Simulation summary

transition-state theory on ωB97M-V//r2SCAN+rVV10 gives H2 adsorbed on surface product of (t-BuN)2Mo(NMe2)2 + O-H* → O-Mo(N-t-Bu)2(NMe2)* + NHMe2 on a-HfO$_{2}$ with 6.7 OH sites per square nanometer (cell footprint 2.39 nm²) (remark: not checked against measurements; one patch of a glass that a learned potential made; the reference surface relaxed to a lower form) a lg(k$_{des}$/s⁻¹), molecular desorption, T = 150 °C of 12.7, a lg(k$_{des}$/s⁻¹), molecular desorption, T = 250 °C of 12.7, a lg(k$_{des}$/s⁻¹), molecular desorption, T = 350 °C of 12.7 and a lg(k$_{des}$/s⁻¹), molecular desorption, T = 450 °C of 12.7.

transition-state theory on r2SCAN+rVV10 gives bis(ethylcyclopentadienyl)ruthenium adsorbed on a full inhibitor layer of butanethiol (bound by BuSH → C4H9S* + ½ H2; 5.7 per nm²), less one molecule per cell, on Ru(0001)-(2×2)-O (0.25 ML, hcp sites) (cell footprint 1.76 nm²) (remark: not checked against measurements; the reference layer relaxed to a lower form; with estimated vibrations) a lg(k$_{des}$/s⁻¹), molecular desorption, T = 150 °C of 12.4.

transition-state theory on optB88-vdW//r2SCAN+rVV10 predicts that (cyclopentadienyl)tris(dimethylamido)zirconium adsorbed on a full inhibitor layer of butanethiol (bound by BuSH → C4H9S* + ½ H2; 5.6 per nm²) on bare TiN(100) (1.78 nm² cell) (remark: not checked against measurements; the reference layer relaxed to a lower form; with estimated vibrations) has a lg(k$_{des}$/s⁻¹), molecular desorption, T = 150 °C of 11.3 and a lg(k$_{des}$/s⁻¹), molecular desorption, T = 250 °C of 12.8.

transition-state theory on optB88-vdW//r2SCAN+rVV10 predicts that (ethylcyclopentadienyl)(pyrrolyl)ruthenium adsorbed on a full inhibitor layer of aniline (bound by aniline → C6H6N* + ½ H2; 5.4 per nm²), less one molecule per cell, on bare Cu(111) (1.48 nm² cell) (remark: not checked against measurements; with estimated vibrations) has a lg(k$_{des}$/s⁻¹), molecular desorption, T = 150 °C of 10.1, a lg(k$_{des}$/s⁻¹), molecular desorption, T = 250 °C of 11.6 and a lg(k$_{des}$/s⁻¹), molecular desorption, T = 350 °C of 12.6.

transition-state theory on HSE06-D3(BJ)//r2SCAN+rVV10 predicts that tetrakis(ethylmethylamido)hafnium adsorbed on α-cristobalite SiO$_{2}$(101) at a coverage of 4.9 Cl nm⁻² (cell footprint 1.63 nm²) (remark: not checked against measurements) has a lg(k$_{des}$/s⁻¹), molecular desorption, T = 150 °C of 10.9 and a lg(k$_{des}$/s⁻¹), molecular desorption, T = 250 °C of 12.5.

transition-state theory on ωB97M-V//r2SCAN+rVV10 gives (cyclopentadienyl)tris(dimethylamido)hafnium adsorbed on a full inhibitor layer of octylphosphonic acid (bound by OctPO3H2 + NH2* → PC8H18O3* + NH3; 4.3 per nm²) on NH$_{2}$/NH-terminated amorphous Si$_{3}$N$_{4}$ (4.3 NH$_{2}$/nm², 4.3 NH/nm²) (cell footprint 1.16 nm²) (remark: not checked against measurements; one patch of a glass that a learned potential made; the slab has a lower form; with estimated vibrations) a lg(k$_{des}$/s⁻¹), molecular desorption, T = 150 °C of 11.9.